DFT results

r2SCAN+rVV10 gives K2Se5 in C2/m a modulus of elasticity in shear of 12 GPa and a Young's modulus (Y) of 32 GPa.